Computed values

NaC2O2 [#14], point defect K_Na, 1 out of 8 by DFT-r2SCAN → unit-cell parameter a 3.539 Å, lattice parameter b 6.835 Å, length of lattice vector c 10.38 Å, mean dopant-site bond length (CN = 5) 2.637 Å, volume change per atom 3.684 %
Sr8Bi4OF2 [I4/mmm] by DFT-r2SCAN → unit-cell parameter a 4.981 Å, length of lattice vector c 36.37 Å
CoIrF6 [R-3], Sb substituting for Co, 1 in 4 by DFT-r2SCAN → unit-cell parameter a 5.008 Å, length of lattice vector c 14.11 Å, mean dopant-site bond length (CN = 6) 2.185 Å, volume change per atom 4.263 %
YRh2NiSi2 [Imma], Au substituting for Ni, 1 in 6 by DFT-r2SCAN → unit-cell parameter a 7.148 Å, lattice parameter b 9.197 Å, length of lattice vector c 5.571 Å, mean dopant-site bond length (CN = 4) 2.486 Å, volume change per atom 1.856 %